Calculated properties

Crystal, Space group, Case, Method, Result
La8Sb5Te, "I-4, #82", "Mo substitutional on Sb (Mo_{Sb}) (site 2 of 2), 1 in 10", GGA-PBEsol, DOS within ~0.4 eV of EF 0.848 states/eV per atom
Sc4MgZnGa2, P4/mmm, -, WC, DOS within ~0.4 eV of EF 0.687 states/eV per atom
Ti4AuC2As, "P-6m2, #187", "neutral antisite As on the Au sublattice (As_{Au}), 32-atom cell", r2SCAN+SOC, DOS within ~0.4 eV of EF 0.595 states/eV per atom
Pt5Ni3Cu8, C2/m, "Au substituting for Pt (site 1 of 3), 1 in 15", GGA-PBEsol, DOS within ~0.4 eV of EF 0.762 states/eV per atom
MnIr3, Pm-3m, "neutral Ir vacancy, 32-atom cell", GGA-PBEsol, DOS within ~0.4 eV of EF 0.943 states/eV per atom; spin polarisation of the electronic states near the Fermi level 32.22 %; total spin moment per cell 16.27 μB; maximum local spin moment 2.454 μB
NiV2S4, "P-1, #2", -, HSE06, DOS within ~0.4 eV of EF 0.294 states/eV per atom
HgSn3SbAs, "P2_1/m, #11", -, r²SCAN, DOS within ~0.4 eV of EF 0.441 states/eV per atom
half-Heusler MgCuSb, "F-43m, #216", -, SCAN, DOS within ~0.4 eV of EF 0.131 states/eV per atom